Compound  Space group  System  Method  Remark  Result
amorphous mixed oxide of indium, gallium and zinc in the atomic proportions 2:3:1  -  In atom (with a share of the trapped electrons; neighbours O at 2.18, 2.21, 2.22 and 2.22 Å; H at 2.14 Å; nearest metal Ga at 2.60 Å; 1.55 Å from the defect) at an O vacancy holding one H (charge -1; as H on metal; the missing O was bonded to 1 In, 2 Ga and 1 Zn; nearest metals In at 1.6 Å, Ga at 2.0 Å, Ga at 2.1 Å, Zn at 2.7 Å and Ga at 3.5 Å)  HSE06 ΔSCF on r2SCAN geometries  not checked against measurements; a learned potential made the glass; it may ionize in a larger cell; metals trap two of the electrons, and in HSE06 such forms are almost never as stable as charge +1; without the cell's charged background, about 0.2 eV higher per unit of positive charge  XPS chemical shift ΔEb of the In 3d level relative to its mean in the defect-free film -0.65 eV
amorphous In-Ga oxide (In:Ga = 2:1)  -  In atom (neighbours O at 2.11, 2.17, 2.23, 2.26, 2.38 and 2.61 Å; H at 1.86 Å; nearest metal Ga at 3.00 Å; 1.86 Å from the defect) at an O vacancy with one H 2.6 Å away (charge -1; as H on metal; the missing O was bonded to 2 In and 1 Ga; the metals nearest to the vacant site are In at 1.4 Å, In at 1.9 Å, Ga at 2.2 Å, In at 3.4 Å and In at 3.4 Å)  HSE06 ΔSCF on r2SCAN geometries  not checked against measurements; a learned potential made the glass; metals trap two of the electrons, and in HSE06 such forms are almost never as stable as charge +1; without the cell's charged background, about 0.2 eV higher per unit of positive charge  XPS chemical shift ΔEb of the In 3d level relative to its mean in the defect-free film -0.46 eV
amorphous ternary oxide containing indium and zinc in a mole ratio of 2 to 1  -  In atom (neighbours O at 2.06, 2.09, 2.11, 2.20, 2.35 and 2.35 Å; nearest metal In at 2.99 Å; 2.77 Å from the defect) at interstitial H (charge +1; as a hydroxyl; nearest metals Zn at 2.4 Å, In at 2.8 Å, In at 2.8 Å, In at 2.9 Å and In at 3.2 Å)  LAK ΔSCF on r2SCAN geometries  not checked against measurements; a learned potential made the glass; without the cell's charged background, about 0.2 eV higher per unit of positive charge  XPS chemical shift ΔEb of the In 3d level relative to its mean in the defect-free film 0.12 eV
diamond cubic Si  Fd-3m  Bi on Si's site next to In on Si's site, charge 0, atom: In with 3 Si at 2.49 Å and 1 Bi at 2.79 Å, part of the defect  PBEsol ΔSCF on r2SCAN geometries  such values missed their lab check, which had only other elements; one k-point can split like atoms by about 0.3 eV  In 3d core-level shift with respect to In_Si in the -1 charge state 0.58 eV